Simulation summary

At the SOGGA level, Al5N3As2 (I4/mmm, tetragonal) shows a density of states within about 0.2 eV of the Fermi level of 0.181 states/eV per atom. According to GGA-PBEsol, Pb2Mg2SSe3 (P4mm) (at 1.5 GPa) has a mean electron mass of 0.23 electron masses. At the SevenNet-0 (machine-learned potential) level, PbAg2GeO4 (I222) shows a volume of 15.4 Å³ per atom. According to HSE, Zr3Pt4As4 (I-42m) (on the lattice of Zr3Pt4Sb4) has a computed band gap of 0.74 eV. At the DFT-LDA level, GaMn2Ta (P4/mmm, tetragonal) ((001) biaxial strain, ε = +1.2%) shows an orbital moment of the most magnetic element of 0.051 μB, an energy relative to the unstrained cell of 3.412 meV/atom and a mean in-plane stress, positive in tension of 3.751 GPa. At the MGGAC level, TaTiW2Si4C8 (Cm) shows a density of states within about 0.4 eV of the Fermi level of 0.319 states/eV per atom. According to DFT-LDA, NaRuS2 (P-3m1) has a density of states within about 0.2 eV of the Fermi level of 0.970 states/eV per atom, a mean Fermi velocity of 2.129 10⁵ m/s, a shear modulus (Hill average) of 31.68 GPa, a Young's modulus (Hill average) of 83.70 GPa, an elastic constant C11 of 135.8 GPa and an elastic constant C12 of 82.46 GPa. Measurements on LiTaO3 (R3c) find a smallest direct gap of 4.9 eV (298 K). At the GGA-PBEsol level, LiTaO3 (lithium metatantalate) (R-3c, rhombohedral) shows a computed smallest direct gap of 3.341 eV.